Q: What does HSE06 give for Ga-site C (C_Ga) in hexagonal GaYO3 (P63cm) (1 in 6) (remark: doubtful: it includes the strain energy of another functional's geometry)?
A: The substitution energy is 5.67 eV.

Q: What does HISS give for the (100) face of Ag3AsS4 (Pmn21) (11.6 Å film)?
A: The calculated band gap is 2.80 eV.

Task: estimate the r2SCAN result for CuLaMg (P-62m).
Answer: volume 23.9 Å³/atom

Task: estimate the HSE06 result for the (110) face of Au2MnMg (P4/mmm) (4.5 Å film).
Answer: largest spin moment on one atom 4.523 μB

Q: What does GAM give for Cu-site Ni (Ni_Cu) (site 2 of 2) in SnCu3 (I4/mmm) (1 in 24)?
A: The density of states within about 0.4 eV of the Fermi level is 0.255 states/eV per atom.

Task: estimate the LDA result for O-site Cl (Cl_O) in V4Co3CaO12 (Im-3) (1 in 24) (remark: doubtful: the cells may differ in a second way, such as a distortion that only some of them made, so their differences needn't come from the stated change).
Answer: spin polarisation near the Fermi level -35.46 %, net spin moment of the cell 16.14 μB and largest spin moment on one atom 2.257 μB

Q: What does PET-OMat-S+D3(BJ) (machine-learned potential) give for the (0001) face of CaKBr3 (R-3) (14.3 Å film)?
A: The surface energy is 0.17 J/m2.

Q: What does rVV10 give for the (11-20) face of ordered In0.75Al0.25Sb (P3m1) (11.3 Å film)?
A: The ionization energy is 4.84 eV.

Task: estimate the PBEsol result for the (111) face of SnSc3 (Pm-3m) (10.3 Å film).
Answer: work function 3.75 eV

Task: estimate the r²SCAN+D3(BJ)-ATM result for ordered In0.8Al0.2P0.2As0.8 (I-4m2).
Answer: hole mass (harmonic mean over directions) 0.123 m_e

Task: estimate the r²SCAN+D3(BJ) result for the (110) surface of CuInS2 (Pnma) (9.2 Å film) (remark: doubtful: it includes the strain energy of another functional's geometry).
Answer: surface energy 0.63 J/m2

Task: estimate the HSE06 result for the neutral Li interstitial (Li_i) in ordered Cd0.125Zn0.875S0.75Te0.25 (Cm) (32-atom cell, from the pure elements) (remark: doubtful: it includes the strain energy of another functional's geometry).
Answer: defect formation energy 0.93 eV